Computed values

| compound | symmetry | system | functional | result |
|---|---|---|---|---|
| orthorhombic Zr₂ZnIn | Cmmm | - | GGA-PBEsol | softest optical mode frequency at q = 0 (negative if unstable) 63.33 1/cm; λ 0.395; conduction-electron mean free path at room temperature 5.880 nm |
| tetragonal Au₂ZnCl₄ | I4̄ | - | GGA-PBEsol | atomic volume 24.2 A^3/atom |
| Al3Au4Zn | P4/mmm | - | GAM | atomic volume 16.6 A^3/atom |
| monoclinic V₄CN₃ | P2/m | in the Nb₄CN₃ lattice | GGA-PBEsol | density of states within about 0.2 eV of the Fermi energy 0.742 states/eV per atom |